DFT results

HSE06+D3 run on orthorhombic LiAlTeSe (Pna21, No. 33) finished: computed band gap = 3.54 eV
DD-RSH-CAM with spin-orbit coupling run on BiAlTeO6 (P312) finished: computed band gap = 4.16 eV
DFT-r2SCAN run on monoclinic Ca5Si2N6 (C2/m, No. 12) finished: computed band gap = 2.76 eV
DFT-HSE06 run on Ag15AlSn7TcSe8S16 (P1) finished: computed band gap = 1.04 eV
DFT-r2SCAN run on tetragonal W25CuSi49 (I4mm, No. 107) finished: computed band gap = 0.00 eV
DFT-HSE06 run on orthorhombic Li4AgAlAs2Se (Cccm, No. 66) finished: computed band gap = 2.09 eV
DFT-HSE06 run on orthorhombic Rb2PbO3 (Pnma, No. 62) finished: computed band gap = 2.73 eV
DFT-HSE06 run on cubic CsScRu(CN)6 (F-43m, No. 216) finished: computed band gap = 4.22 eV
DFT-HSE06 run on trigonal CaMg2Be2Mo2N6 (P-3m1, No. 164) finished: computed band gap = 1.00 eV
DD-r2SCANH with spin-orbit coupling run on monoclinic ordered In0.5Al0.5F2 (Cc, No. 9) finished: computed band gap = 4.05 eV
DFT-HSE06 run on monoclinic Al2Si2O7 (P21/c, No. 14) finished: computed band gap = 7.08 eV
r2SCAN+rVV10 run on orthorhombic SnSe2 (Pnma, No. 62) finished: computed band gap = 0.32 eV [expt.: SnSe2 (P-3m1): band gap = 1.03 eV]
DFT-HSE06 run on Mg2AsBr (I-42d) finished: computed band gap = 2.26 eV
HSEsol run on tetragonal Zn16Ge15Sb32Po (P-4, No. 81) finished: computed band gap = 0.19 eV
DD-RSH-CAM with spin-orbit coupling run on orthorhombic ZnGaGeAs3 (C2221, No. 20) finished: computed band gap = 1.17 eV
DFT-HSE06 run on tetragonal SrLaBiTe (P4/mmm, No. 123) (remark: without spin-orbit coupling) finished: computed band gap = 0.14 eV